Compound, Space group, Case, Method, Remark, Result
Ag3Sn, -, "slab cut parallel to the (100) plane, thickness ≈ 7 Å", LDA, -, workfunction 4.73 eV
Cd2MnS3, Imm2, -, PBEsol, -, orientationally averaged effective hole mass (harmonic average) 0.217 m0; GH 16.86 GPa; polycrystalline Young's modulus (Hill) 46.49 GPa; maximum spin magnetic moment on a single atom 4.110 μB
MnFePtNi, "R3m, No. 160", -, PBEsol, not the ground state, electronic density of states near the Fermi level (within about 0.2 eV) 1.044 states/eV per atom; mean magnitude of the group velocity on the Fermi surface 2.884 10⁵ m/s; spin polarization near the Fermi level -2.79 %; maximum spin magnetic moment on a single atom 3.083 μB
Pd4Al3Ge, R3, "Sb substituting for Ge, 1 in 4", PBE, doubtful, electronic density of states near the Fermi level (within about 0.4 eV) 0.268 states/eV per atom
PtSeTe, "P3m1, No. 156", "neutral antisite selenium on the tellurium sublattice, 27 atoms per supercell", PBEsol, -, mean outward relaxation of the nearest neighbours around the defect -0.030 Å; maximum change in position of a host atom 0.046 Å
SnGe5Si2, P3m1, "neutral Ge-on-Si antisite (site 1 of 2), 32-atom cell", GFN1-xTB (tight binding), -, electronic density of states near the Fermi level (within about 0.4 eV) 0.125 states/eV per atom
Co4NiPt2Cu5, "Pmm2, No. 25", -, PBE, -, average distance between Pt and its 12 nearest neighbours 2.617 Å
Li4Se3S, P3m1, -, r2SCAN+rVV10, -, formation energy referenced to the P63/mmc phases of LiS and LiSe 9.099 meV atom⁻¹